Computed values

We ran r2SCAN+rVV10 on FeSnSe3 in C222, No. 21 and found that its crystallographic density Dx is 5.18 g/cm³, its formation energy with respect to competing phases is 61 meV/atom and its crystal binding energy relative to isolated atoms is 3.66 eV atom⁻¹.
When Ge2C in Cmmm, No. 65 is calculated with r²SCAN, the crystallographic density Dx is 4.37 g/cm³, the formation energy with respect to competing phases is 344 meV/atom, the crystal binding energy relative to isolated atoms is 4.78 eV atom⁻¹ and the density of states at the Fermi level is 0.19 per eV per atom.
When Al2SiO5 in Cmc2_1, No. 36 is calculated with r²SCAN, the crystallographic density Dx is 2.60 g/cm³, the formation energy with respect to competing phases is 70 meV/atom and the crystal binding energy relative to isolated atoms is 6.39 eV atom⁻¹. As measured, Al2SiO5 (andalusite, Pnnm) has a density of 3.09 g/cm³.
When SrO2 in P-6m2 is calculated with r²SCAN, the crystallographic density Dx is 4.01 g/cm³, the formation energy with respect to competing phases is 236 meV/atom and the crystal binding energy relative to isolated atoms is 4.35 eV atom⁻¹. In experiments on SrO2 (tetragonal, I4/mmm), the density is 4.78 g/cm³ (298 K).
When GaSi2Sb in P-42_1m, No. 113 is calculated with r2SCAN+rVV10, the crystallographic density Dx is 4.30 g/cm³, the formation energy with respect to competing phases is 76 meV/atom, the crystal binding energy relative to isolated atoms is 3.89 eV atom⁻¹ and the density of states at the Fermi level is 0.02 per eV per atom.
We ran r2SCAN+rVV10 on Mo2Sb3P2 in Pmmm, No. 47 and found that its crystallographic density Dx is 6.91 g/cm³, its formation energy with respect to competing phases is 170 meV/atom, its crystal binding energy relative to isolated atoms is 4.17 eV atom⁻¹ and its density of states at the Fermi level is 0.46 per eV per atom.
We ran r²SCAN on ScZnGe2 in P4/nmm, No. 129 (without spin polarization) and found that its crystallographic density Dx is 6.16 g/cm³, its crystal binding energy relative to isolated atoms is 3.75 eV atom⁻¹ and its density of states at the Fermi level is 0.372 per eV per atom.
We ran r²SCAN on Tl2InTaS5 in Pc, No. 7 and found that its crystallographic density Dx is 6.04 g/cm³, its formation energy with respect to competing phases is 38 meV/atom and its crystal binding energy relative to isolated atoms is 4.06 eV atom⁻¹.
We ran r²SCAN on LiTaSi2N4 in P6_3/mmc, No. 194 and found that its crystallographic density Dx is 6.36 g/cm³, its formation energy with respect to competing phases is 240 meV/atom, its crystal binding energy relative to isolated atoms is 5.84 eV atom⁻¹ and its density of states at the Fermi level is 0.06 per eV per atom.
When SrCu3O4 in Pm-3n, No. 223 is calculated with r2SCAN+U, the crystallographic density Dx is 6.20 g/cm³.
When NiPd2O5 in C2/m is calculated with r2SCAN+U, the crystallographic density Dx is 6.23 g/cm³ and the formation energy with respect to competing phases is 62 meV/atom.
When NiAs-type RhBi is calculated with r2SCAN+rVV10, the crystallographic density Dx is 12.49 g/cm³, the formation energy with respect to competing phases is -27 meV/atom, the crystal binding energy relative to isolated atoms is 4.39 eV atom⁻¹ and the density of states at the Fermi level is 0.57 per eV per atom. Experimentally, RhBi (P63/mmc) has a density of 12.5 g/cm³ (X-ray).
When calcium monosulfide (CaS) in P4/nmm, No. 129 (without spin polarization) is calculated with r²SCAN, the crystallographic density Dx is 0.58 g/cm³ and the crystal binding energy relative to isolated atoms is 4.47 eV atom⁻¹. When CaS (oldhamite, Fm-3m) is measured, the density is 2.59 g/cm³ (calculated from X-ray cell). When CaS (rock salt, Fm-3m) is measured, the cohesive energy is 219.1 kcal/mol.
When Fr2SrCdAt6 in P-3m1, No. 164 is calculated with r2SCAN+rVV10, the crystallographic density Dx is 6.54 g/cm³ and the formation energy with respect to competing phases is 12 meV/atom.
When In2Ta2O5 in P21/c is calculated with r²SCAN, the crystallographic density Dx is 7.87 g/cm³, the formation energy with respect to competing phases is 58 meV/atom, the crystal binding energy relative to isolated atoms is 6.23 eV atom⁻¹ and the density of states at the Fermi level is 0.16 per eV per atom.
We ran r2SCAN+U on Ni3HfO5 in P2_1/c, No. 14 and found that its crystallographic density Dx is 7.73 g/cm³ and its formation energy with respect to competing phases is 51 meV/atom.
We ran r2SCAN+U on Mg2MnSc2V3O2(PO4)4(OH)F in P1, No. 1 and found that its crystallographic density Dx is 3.15 g/cm³ and its formation energy with respect to competing phases is 109 meV/atom.
We ran r²SCAN on cubic SrCuO3 and found that its crystallographic density Dx is 5.88 g/cm³, its formation energy with respect to competing phases is 129 meV/atom, its crystal binding energy relative to isolated atoms is 4.37 eV atom⁻¹ and its density of states at the Fermi level is 0.51 per eV per atom.
We ran r²SCAN on Ca5Ni9 in R3m, No. 160 and found that its crystallographic density Dx is 5.38 g/cm³, its formation energy with respect to competing phases is 34 meV/atom, its crystal binding energy relative to isolated atoms is 3.82 eV atom⁻¹ and its density of states at the Fermi level is 0.72 per eV per atom.
We ran r2SCAN+rVV10 on CrHfTiO7 in P-3, No. 147 and found that its crystallographic density Dx is 5.10 g/cm³, its formation energy with respect to competing phases is 29 meV/atom and its crystal binding energy relative to isolated atoms is 6.35 eV atom⁻¹.
When Zn5CN2 in P222_1, No. 17 is calculated with r2SCAN+rVV10, the crystallographic density Dx is 5.61 g/cm³, the formation energy with respect to competing phases is 56 meV/atom, the crystal binding energy relative to isolated atoms is 3.24 eV atom⁻¹ and the density of states at the Fermi level is 0.14 per eV per atom.
When BiCu(CO3)2 in P21 is calculated with r2SCAN+rVV10, the crystallographic density Dx is 5.30 g/cm³, the formation energy with respect to competing phases is 37 meV/atom and the crystal binding energy relative to isolated atoms is 5.20 eV atom⁻¹.
When Hf4PtSi5 in C2/m, No. 12 is calculated with r²SCAN, the crystallographic density Dx is 10.70 g/cm³, the formation energy with respect to competing phases is 134 meV/atom, the crystal binding energy relative to isolated atoms is 6.18 eV atom⁻¹ and the density of states at the Fermi level is 0.24 per eV per atom.
We ran r²SCAN on Ca2La4Ni3N6 in I4mm, No. 107 and found that its crystallographic density Dx is 5.93 g/cm³, its formation energy with respect to competing phases is 20 meV/atom and its crystal binding energy relative to isolated atoms is 5.28 eV atom⁻¹.
We ran r2SCAN+U+rVV10 on CrRuSbO7 in Cmcm, No. 63 and found that its crystallographic density Dx is 5.28 g/cm³ and its formation energy with respect to competing phases is 206 meV/atom.
We ran r²SCAN on VGe in Pm-3m, No. 221 and found that its crystallographic density Dx is 6.84 g/cm³, its formation energy with respect to competing phases is 201 meV/atom, its crystal binding energy relative to isolated atoms is 4.41 eV atom⁻¹ and its density of states at the Fermi level is 0.41 per eV per atom.
When FePO4 in P-1 is calculated with r2SCAN+U, the crystallographic density Dx is 3.34 g/cm³ and the formation energy with respect to competing phases is 284 meV/atom. When FePO4 (α, P3121) is measured, the density is 3.05 g/cm³ (298 K, average of five determinations, crystal structure).
When TiNbS in P4/nmm, No. 129 is calculated with r²SCAN, the crystallographic density Dx is 5.57 g/cm³, the formation energy with respect to competing phases is 74 meV/atom, the crystal binding energy relative to isolated atoms is 5.72 eV atom⁻¹ and the density of states at the Fermi level is 0.55 per eV per atom.
We ran r²SCAN on Hf2TaWTc3Zn in P4mm, No. 99 and found that its crystallographic density Dx is 13.63 g/cm³, its formation energy with respect to competing phases is 68 meV/atom, its crystal binding energy relative to isolated atoms is 6.48 eV atom⁻¹ and its density of states at the Fermi level is 0.33 per eV per atom.
When Bi2PtO6 in P312, No. 149 is calculated with r2SCAN+rVV10, the crystallographic density Dx is 9.48 g/cm³, the formation energy with respect to competing phases is 58 meV/atom and the crystal binding energy relative to isolated atoms is 4.15 eV atom⁻¹.
When Ta3Sb4 in I4/mmm, No. 139 is calculated with r2SCAN+rVV10, the crystallographic density Dx is 10.12 g/cm³, the formation energy with respect to competing phases is 220 meV/atom, the crystal binding energy relative to isolated atoms is 5.16 eV atom⁻¹ and the density of states at the Fermi level is 0.33 per eV per atom.
We ran r²SCAN on ordered ScSn0.5Ge0.5 in Imma, No. 74 and found that its crystallographic density Dx is 5.46 g/cm³, its formation energy with respect to competing phases is 75 meV/atom, its crystal binding energy relative to isolated atoms is 4.52 eV atom⁻¹ and its density of states at the Fermi level is 0.75 per eV per atom.